Q: What does r2SCAN on r2SCAN+rVV10 geometries give for a free-standing (101) slab of tetragonal (P42/nmc) ZrO2 with 6 cation layers (indices referred to a 3.6 × 3.6 × 5.2 Å cell, clean surfaces, 1 Zn substituting for Zr and 1 O vacancy per 45 Å² surface cell, dopants in the top cation layer) (remark: not checked against measurements; the doped film is only metastable)?
A: The solution energy (taking up wurtzite ZnO and giving off monoclinic ZrO2) is 0.344 eV per Zn and the change on doping in the vacuum-level step (face near the dopants minus far face) is 0.01 eV.

Task: estimate the r2SCAN-D4//ωB97X-D3(BJ) result for an intermediate of the gas-phase ligand exchange W(CH3)6 + Zn(C2H5)2 → W(C2H5)(CH3)5 + Zn(C2H5)(CH3) (singlet, with both the old and the new bonds) (remark: not checked against measurements).
Answer: enthalpy at 298 K relative to the separated reactants -4.0 kJ/mol

Q: What does r2SCAN on HSE06 geometries give for P on Si's site next to interstitial F in 4H-SiC in P63mc (4H polytype, charge +1, spin 1/2, on the quasi-cubic site of Si, about C1 symmetry, nucleus: P with 4 C at 1.77 to 1.84 Å, part of the defect, 1.77 Å from the atom with the most spin) (remark: this charge is never the stable one)?
A: The net spin on the atom (in its Voronoi cell) is 0.008 electrons.

Q: What does optB88-vdW//rev-vdW-DF2 give for the reaction IrF* → Ir* + F* on Ir(111) precovered with 16.5 Si per nm² (1.03 nm² cell) (remark: the same calculation in rev-vdW-DF2 missed its lab check on clean surfaces' barriers; the surface itself rearranges; the layer rearranges into a lower form than its reference; the layer has a lower arrangement that the search missed; counts from the reactant's rearranged layer; the top may be too high, as its layer is in a higher form than the reactant's; the layer is metastable)?
A: The activation barrier from the adsorbed reactant is 0.27 eV.

Task: estimate the r2SCAN+rVV10//rev-vdW-DF2 result for the reaction Rh(EtCp)(chd)* → Rh(cyclo[CH2CHCHCHCHCH])(EtCp)* + H* on Rh(111) precovered with 10.2 H per nm² (1.57 nm² cell, chd: 1,3-cyclohexadiene) (remark: the same calculation in rev-vdW-DF2 missed its lab check on clean surfaces' barriers; any barrier to entering the layer is left out; the slab's lower magnetic state isn't used).
Answer: energy of the transition state relative to the gas-phase reactant -0.94 eV

Q: What does HSE give for an oxygen–oxygen defect pair (O_{i}–O_{i}) in InGaZnO4 in P2/m, no. 10 (cation-ordered cell, M = 0 μB at charge +2, M = 1 μB at charge +1, metastable structure in charge state +2) (remark: one charge is never the lowest (negative U); the pair isn't bound at some charges)?
A: The transition level above valence band (+2/+1) is 0.25 eV and the transition level below conduction band (+2/+1) is 2.77 eV.

Task: estimate the GGA-PBEsol result for the band of the O-H stretch of OH bonded to Ru (one mode per cell) at the reacting site after the step O-Ru(C5H5)(CO)2* + H2O → O-Ru(OH)(CO)2* + CpH (earlier: RuCpEt(CO)2 binds at O-H and loses Et as C2H6) on α-cristobalite SiO2(101) with 4.9 single silanols per nm² (1.6 nm² cell) (remark: the product may have lower forms).
Answer: mean length of the stretching bonds 0.971 Å

Q: What does LC-ωPBE-D3(BJ)/SMD//B3LYP-D4 give for the breaking of the Si-N bond by F⁻(aq) in silicon nitride modeled as the cluster Si(NH2)2(OH)-NHSiH3 (associative pathway, 4 additional explicit waters, etchant concentration 1 mol/L) (remark: this method missed its lab check; in ωB97M-V/SMD it lies below a neighboring minimum, so is no barrier from that side)?
A: The Gibbs energy of the third transition state relative to the separated reactants (Si-N breaks and H transfer, 25 °C) is 58.9 kJ/mol.

Q: What does r²SCAN give for an O atom (bonded to 1 Ga and 3 Zn; 3.30 Å from the defect) at an O vacancy holding one H (charge -1; as H on metal; the missing O was bonded to 1 Ga and 2 Zn; nearest metals Zn at 1.5 Å, Zn at 2.1 Å, Ga at 2.7 Å, Ga at 2.9 Å and Ga at 3.4 Å) in amorphous Ga-Zn oxide (Ga:Zn = 1:1) (remark: not checked against measurements; a learned potential made the glass; metals trap two of the electrons; without the cell's charged background, about 0.2 eV higher per unit of positive charge; with the core hole its sign may differ)?
A: The initial-state O 1s binding-energy shift (relative to its element's mean in the defect-free film) is 0.12 eV and the initial-state O 1s binding-energy shift (relative to the same atom without the defect) is 0.17 eV.

Q: What does r²SCAN give for an O atom (bonded to 1 In and 3 Zn; 3.11 Å from the defect) at interstitial H (charge -1; as a hydroxyl; nearest metals Zn at 2.5 Å, Zn at 2.6 Å, Zn at 2.7 Å, Zn at 2.7 Å and Zn at 2.8 Å) in amorphous In-Zn oxide (In:Zn = 1:3) (remark: not checked against measurements; a learned potential made the glass; it may ionize in a larger cell; metals trap two of the electrons, and in HSE06 such forms are almost never as stable as charge +1; includes a lasting rearrangement of the glass; without the cell's charged background, about 0.2 eV higher per unit of positive charge; with the core hole its sign may differ)?
A: The initial-state O 1s binding-energy shift (relative to its element's mean in the defect-free film) is 0.23 eV and the initial-state O 1s binding-energy shift (relative to the same atom without the defect) is -0.22 eV.

Q: What does r2SCAN molecular dynamics give for one impact of a neutral 50 eV Ar atom on (0001) surface of β-Si3N4 bearing 6.0 NH2 and 6.0 NH per nm², with 4.0 NH2 per nm² replaced by F (incident normal to the surface, aimed at a point 0.1 Å from the highest Si atom, on a line 0.54 Å from H 0.8 Å above the top and 0.95 Å from N at the top, slab at 0 K, depths below the host's highest atom, with negative values above it) (remark: one trajectory, not a mean)?
A: The kinetic energy of the projectile (at 0.8 fs) is 50.01 eV, the kinetic energy of the projectile (at 5 fs) is 49.95 eV, the kinetic energy of the projectile (at 9.2 fs) is 49.19 eV, the kinetic energy of the projectile (at 13.4 fs) is 44.57 eV, the kinetic energy of the projectile (at 18 fs) is 34.33 eV and the kinetic energy of the projectile (at 23.3 fs) is 25.65 eV.

Q: What does HSE give for Al_Si near the SiO2/Si3N4 interface (at a depth of 1.1 Å in amorphous SiO2 from interface 2, with 1 N and 3 O nearest neighbors) (remark: one site in one model; this method missed its lab check)?
A: The vertical level above valence band of amorphous Si3N4 (charge 0 to -1) is 1.22 eV, the relaxation energy after the vertical transition (charge 0 to -1) is 1.05 eV and the mass-weighted displacement ΔQ between the charge states (0/-1) is 1.9 amu^½ Å.

Task: estimate the HSE06 ΔSCF on r2SCAN geometries result for an O atom (neighbours In at 2.17 Å (which has 5 O), In at 2.18 Å (6 O), In at 2.18 Å (5 O), In at 2.29 Å (6 O)) in non-crystalline In-Ga oxide of metal composition In:Ga = 2:1 (melt-quench model no. 7, without defects) (remark: not checked against measurements; a learned potential made the glass).
Answer: core-level O 1s binding-energy shift (relative to its element's mean in the defect-free film) 0.26 eV

Q: What does r²SCAN give for gold diffusing by the vacancy mechanism in MoC in P-6m2, no. 187 (replacing carbon, with a carbon-site vacancy as its partner)?
A: The Bader charge of Au (at the transition state) is -0.79 e, the magnetic moment of Au (at the transition state) is 0 μB, the relaxation volume (at the transition state) is 18.8 Å³, the shortest Au-Mo distance (at the transition state) is 2.39 Å and the shortest Au-C distance (at the transition state) is 2.84 Å.

Task: estimate the harmonic transition-state theory on rev-vdW-DF2 result for the reaction Ru(CH2CHCH2)2(cod)* → Ru(CH2CHCH2)(cod)* + CH2CHCH2* on Ru(0001) precovered with 1.9 CH2CHCH2 per nm² (1.59 nm² cell, cod: 1,5-cyclooctadiene) (remark: this method missed its lab check on clean surfaces' barriers; the path may rise further; a lower path may have been missed; only an estimate, as no saddle converged; may be too fast, as any rise to the separated fragments isn't counted).
Answer: log10 of the forward rate constant in s⁻¹ (200 °C) 9.6, log10 of the forward rate constant in s⁻¹ (300 °C) 10.2 and log10 of the forward rate constant in s⁻¹ (400 °C) 10.6

Q: What does DD-PBE0 on HSE06 geometries give for Rh on Ti's site in rutile TiO2 in P42/mnm (charge 0, spin 1/2, about C2h symmetry, nucleus: Ti with 6 O at 1.92 to 1.99 Å, 3.58 Å from the atom with the most spin, mean of 4 alike) (remark: hardly checked against measurements for such a metal)?
A: The isotropic ⁴⁷Ti hyperfine coupling a is 0.67 MHz and the axial ⁴⁷Ti hyperfine coupling b (A∥ = a + 2b) is -0.06 MHz.

Q: What does HSE give for a hydrogen–silicon defect pair (H_{i}–Si_{Al}) in theta-Al2O3 (charge +1, spin 1/2, on the Al site with 4 O at a mean 1.77 Å, about C1 symmetry, nucleus: O with 1 Si at 1.66 Å and 2 Al at 1.81 to 1.91 Å, 2.47 Å from the atom with the most spin) (remark: this charge is never the stable one)?
A: The net p spin on the atom (in its PAW sphere) is 0.037 electrons.

Q: What does HISS give for an O vacancy near the interface of an amorphous Al2O3 layer on a MoS2 monolayer (4.4 Å from interface 1 on the amorphous Al2O3 side, site bound to 3 Al, Fermi energy at the valence band edge of the MoS2 monolayer, chemical potential from molecular O2) (remark: one site in one model; includes a wider rearrangement of the stack; not converged with the cell's size; a lower structure may be missing; not checked against measurements)?
A: The formation energy (charge +2) is 1.34 eV.

Q: What does r2SCAN molecular dynamics give for the recoil ejection of Cl from the surface of initially bare TiN(111), ending in Ti, then modified (N replaced by 3 Cl: 3.2 per nm²) (kick along the outward normal to the Cl atom, which has 3 Cl-Ti bonds to the surface and is outermost, 0.93 nm² cell at 0 K, one trajectory after a recoil of 5.047 eV)?
A: The force pulling the Cl back (at 107.48 fs) is 0.38 eV/Å.

Task: estimate the r2SCAN with half a core hole result for an O atom (neighbours Zn at 2.05 Å (which has 4 O), In at 2.15 Å (5 O), In at 2.16 Å (6 O), In at 2.41 Å (6 O); 2.56 Å from the defect) at an O vacancy (charge +2; the missing O was bonded to 3 In and 2 Zn; nearest metals In at 2.3 Å, Zn at 2.5 Å, In at 2.5 Å, Zn at 2.5 Å and In at 2.6 Å) in In-Ga-Zn oxide (amorphous, 4:1:1 metal atomic ratio) (broadening of 1 eV, energy axis shifted so the ZnO peak matches experiment) (remark: such values missed their lab check; a learned potential made the glass; includes a lasting rearrangement of the glass).
Answer: onset of the O K-edge absorption (where the cross-section reaches 0.25 Mb) 531.13 eV, centroid of the O K-edge absorption (over 528 to 548 eV) 537.98 eV, peak energy of the O K-edge absorption (1st of 2 peaks) 534.6 eV and peak energy of the O K-edge absorption (2nd of 2 peaks) 538.1 eV

Task: estimate the RPBE//r2SCAN+rVV10 result for the etch step (*Si)(*SiH)SiF2 + HF(g) + NH3(g) → (*SiH)SiF3 + *SiH + NH3(g) (HF breaking the Si-Si back bond, with NH3 as the proton's relay; once the site has reacted with 1 HF) on Si(110), with one H on each top Si atom (1.25 nm² cell) (remark: r2SCAN+rVV10 missed its lab check on barriers).
Answer: activation barrier (from the adsorbed state) 0.24 eV

Q: What does r2SCAN+rVV10 with HSE06 band edges give for carbon replacing bismuth (C_{Bi}) in BiSbTe3 in P2/m, no. 10 (ordered alloy) (remark: this method missed its lab check)?
A: The highest stable charge is 1 e and the lowest stable charge is -1 e.

Task: estimate the RPBE on r2SCAN+rVV10 geometries result for the Rh(111)/wz-Al0.86B0.14N(0001)/Rh(111) heterostructure under short-circuit conditions (monodomain ferroelectric 8 cation layers thick, fcc Rh strained to be commensurate with it, less abundant cation ordered into zigzag chains, sharp interfaces) (remark: not checked against measurements).
Answer: out-of-plane electric field in the film (negative if it opposes the polarization) -4.8 MV/cm

Task: estimate the HSE result for a hydrogen–silicon defect pair (H_{i}–Si_{B}) in zincblende BN (charge +1, spin 1/2, about C3v symmetry, nucleus: N with 4 B at 1.57 Å, 3.16 Å from the atom with the most spin, mean of 3 alike) (remark: this charge is never the stable one).
Answer: principal ¹⁴N hyperfine value (smallest in size) 4.34 MHz, principal ¹⁴N hyperfine value (middle in size) 4.35 MHz, principal ¹⁴N hyperfine value (largest in size) 4.88 MHz and core-polarization part of the isotropic ¹⁴N hyperfine coupling 0.08 MHz

Task: estimate the r2SCAN+rVV10 result for GeH4 adsorbed on a bare InP(110) slab (molecularly adsorbed at 0.68 per nm²) (remark: this method missed its lab check).
Answer: adsorption energy (negative if bound) -0.37 eV

Q: What does rev-vdW-DF2 give for an ordered monolayer of the amine C10H6F17N (R-NH2 → RNH2*, R = 1H,1H,2H,2H-perfluorodecyl) on bare m-ZrO2(001) surface (remark: not checked against measurements; the surface may rebuild to a lower form; a small difference, which magnifies errors; at one density or more, includes a rearrangement of the surface)?
A: The reaction energy per added molecule (on going from 1.86 to 2.48 per nm², negative if favourable) is -2.4 eV and the reaction energy per added molecule (on going from 2.48 to 3.73 per nm², negative if favourable) is -1.9 eV.

Q: What does HSE give for V_N near the interface of coherently strained Al0.5Ga0.5N on GaN(0001) (1.5 Å into Al0.5Ga0.5N off interface 2, where GaN presents its N face (000-1) to Al0.5Ga0.5N, 2×Al + 2×Ga coordination) (remark: one site in one model)?
A: The net spin moment (charge state +1) is 0.00 μB and the shortest distance across the vacancy, Ga-Ga (charge state +1) is 3.07 Å.

Q: What does rev-vdW-DF2 give for the reaction MoCp2Cl2* → MoCpCl2* + (Cp)* on Mo(110) precovered with 14.3 Al per nm² (1.75 nm² cell) (remark: this method missed its lab check on clean surfaces' barriers; only an estimate, as no saddle converged)?
A: The activation barrier from the adsorbed reactant is 1.07 eV and the energy of the transition state relative to the gas-phase reactant is -0.49 eV.

Q: What does ωB97X-D3(BJ) give for gaseous SiCl3(hfac)⁻ (doublet, anion of: trichloro(hexafluoroacetylacetonato)silane)?
A: The Hirshfeld charge on the Si atom is 0.40 e, the least positive Hirshfeld charge on one Cl atom is -0.29 e, the most positive Hirshfeld charge on one Cl atom is -0.20 e, the Hirshfeld charge on the hexafluoroacetylacetonato ligand is -0.72 e, the Hirshfeld spin population on the Si atom is 0.02 and the Hirshfeld spin population on each Cl atom is 0.00.

Q: What does HSE06 ΔSCF on r2SCAN+rVV10 geometries give for an I atom (bonded to 2 Ga of the surface) of reacted SiH2I2 (split into SiH2 (on O) and 2 × I (on Ga)) on bare β-Ga2O3(010) (coverage 0.73 per nm²) (remark: not checked against measurements; the surface is metastable, as it has a lower form; other products may be lower)?
A: The core-level I 3d5/2 binding-energy shift (relative to I bonded to Si in gaseous SiH2I2) is -0.45 eV.

Task: estimate the r2SCAN with a full core hole result for an O atom (neighbours Zn at 1.98 Å (which has 4 O), In at 2.15 Å (5 O), In at 2.20 Å (5 O), In at 2.27 Å (6 O)) in In-Ga-Zn oxide (amorphous, 2:1:3 metal atomic ratio) (defect-free quenched configuration #5, spectral broadening 1 eV, measured ZnO peak used as the energy calibration standard) (remark: such values missed their lab check; a learned potential made the glass).
Answer: onset of the O K-edge absorption (where the cross-section reaches 0.25 Mb) 531.76 eV, centroid of the O K-edge absorption (over 528 to 548 eV) 538.45 eV, peak energy of the O K-edge absorption (1st of 3 peaks) 533.4 eV, peak energy of the O K-edge absorption (2nd of 3 peaks) 538.3 eV and peak energy of the O K-edge absorption (3rd of 3 peaks) 543.8 eV

Q: What does HSE give for a near-interface Si vacancy in Si2N2O/Si(001) (0.9 Å into the Si from interface 2, at a site bonded to 1 N + 1 O + 2 Si) (remark: one site in one model; one charge is only metastable; its rebonding leaves an atom further out short of a bond; this method missed its lab check; includes rebonding)?
A: The vertical level above valence band of Si (charge +2 to +1) is 0.51 eV, the relaxation energy after the vertical transition (charge +2 to +1) is 0.62 eV and the mass-weighted displacement ΔQ between the charge states (+2/+1) is 8.2 amu^½ Å.